compound  symmetry  functional  remark  net magnetization [μB/atom]  lab value
Pb4SnS5  R-3m  r2SCAN+rVV10  -  0.0  -
Al31 Co1 O48  R3  r2SCAN  -  0.0  -
Au2 Rb1 Sb2  C2/m  r2SCAN+rVV10  -  0.0  -
Al3 Ru4 Ti1  Im-3m  r2SCAN  -  0.0  -
Bi1 K1 O6 Sr1 W1  P4_2/nnm  r2SCAN  -  0.0  -
Ti2V4O9  C2/c  r2SCAN+U+rVV10  the magnetic order is undecided  0.0  -
Al1 Bi8 Ca8 Se32 Y7  Cm  r2SCAN  -  0.0  -
Ni1 Sb1 Zr1  Pnma  r2SCAN  -  0.0  -
LaIr2Ga3  P6/mmm  r2SCAN  -  0.0  -
Al72 La23 Pt1  P-6m2  r2SCAN  -  0.0  -
Cu5 Ni1  Cmmm  r2SCAN  -  0.0  -
Sn1 Te2 Tl1  P-3m1  r2SCAN+rVV10  -  0.0  -
Li4 O5 Ta1  I4/m  r2SCAN  -  0.1  -
Cu3 O4 V1  I-42m  r2SCAN  -  0.0  -
Ag1 Ga1 S3 Zn1  I-42d  r2SCAN+rVV10  -  0.0  -
YAlSiO5  Pbam  r2SCAN  -  0.0  -
Ca2 In3 Pd1  Cm  r2SCAN  -  0.0  -
WIn31Sn16S16  P2  r2SCAN+rVV10  the magnetic order is undecided  0.0  -
dolomite-type BaTi(BO3)2  -  HSE06  -  0.0  -
O6 Sn1 Zr2  C2/m  PBE0  -  0.0  -
olivine-type CaYGaO4  -  r2SCAN  -  0.0  -
Ca4PtCu3  Pmm2  r2SCAN  -  0.0  -
Pt8 W1  I4/mmm  r2SCAN  -  0.0  -
Fe1 Si1 Tb1  P4/nmm  r2SCAN+rVV10  4f moments left out  0.0  saturation moment per atom 1.37 μB (PbFCl type)